Computed values

Compound, Symmetry, Functional, Calculated electronic band gap [eV]
W2BiAgO8, "C2/m, no. 12", HSE, 3.93